Simulation summary

Crystal & Case & Method & Remark & Core-level Zr 3d5/2 binding-energy shift (relative to the substrate's own line) [eV] & Initial-state part of the Zr 3d5/2 shift (relative to the substrate's own line) [eV] & Final-state (screening) part of the Zr 3d5/2 shift (relative to the substrate's own line) [eV] \\
\hline
hydroxylated monoclinic ZrO2(-111), with 4.5 bridging OH per nm² & surface Zr atom (bonded to 6 O, and to As of the adsorbate; 1.6 Å below the adsorbate-free surface's top heavy atom) beside intact adsorbed AsH3, coverage 0.75 per nm² & r²SCAN ΔSCF on r²SCAN+rVV10 geometries & its lab check passed, but had no case like this; less sure for a transition metal in a compound & -0.26 & -0.33 & 0.07 \\